Computed values

[r2SCAN on HSE06 geometries] diamond cubic Si in Fd-3m, Zn on Si's site next to interstitial O, charge -1, spin 1/2, about Cs symmetry, nucleus: Si with 4 Si at 2.36 to 2.37 Å, 5.56 Å from the atom with the most spin: spin density integrated over the atom's Voronoi cell = 0.056 electrons